Calculations on a La_{Ba} center in monoclinic Ag2Ba2Se5Th in No. 12 (1-in-6 replacement) with BEEF-vdW (remark: doubtful) yield a net magnetic moment of the simulation cell (spin only) of 0.499 μB and a largest atomic spin magnetic moment of 0.083 μB.